Computed values

| Crystal | Case | Theory | Remark | Result |
|---|---|---|---|---|
| coherent Si0.5Ge0.5/Si(001) heterostructure with Si0.5Ge0.5 strained to the substrate | Si vacancy (charge 0; 3.5 Å into the Si0.5Ge0.5 from the interface; nearest its centre are Ge at 2.0 Å, Si at 2.0 Å and Si at 2.0 Å) in a stack | PBEsol on HSE06 geometries | atoms' shifts narrowly missed their lab check; one small model of the interface | initial-state Si 2p XPS shift produced by the defect at a single atomic site 3.6 Å from its center 0.26 eV; average initial-state Ge 2p BE shift due to the defect for 4 atoms 3.9 Å from its center -0.07 eV; average initial-state Si 2p BE shift due to the defect for 3 atoms 3.9 Å from its center -0.09 eV; initial-state Si 2p XPS shift produced by the defect at a single atomic site 4.0 Å from its center -0.09 eV; initial-state Ge 2p XPS shift produced by the defect at a single atomic site 4.4 Å from its center -0.02 eV |
| SiO2 on (110)-oriented Si | Si dangling bond (backed by three O) with added Cl (charge 0; 4.6 Å into the amorphous SiO2 from the interface; nearest its centre are Cl at 1.0 Å, Si at 1.0 Å and O at 2.1 Å) in a stack | PBEsol on HSE06 geometries | atoms' shifts narrowly missed their lab check; one small model of the interface | initial-state Si 2p XPS shift produced by the defect at a single atomic site 1.0 Å from its center 0.65 eV; initial-state O 1s XPS shift produced by the defect at a single atomic site 2.1 Å from its center 0.02 eV; defect-induced O 1s BE shift without final-state effects (one atom 2.2 Å from the defect center, lower signed value of the 2 site types there) 0.08 eV; initial-state O 1s BE shift due to the defect for the atom with the higher of 2 distinct values 2.2 Å from its center 0.19 eV; initial-state O 1s XPS shift produced by the defect at a single atomic site 3.1 Å from its center -0.05 eV; initial-state Si 2p XPS shift produced by the defect at a single atomic site 3.1 Å from its center 0.06 eV |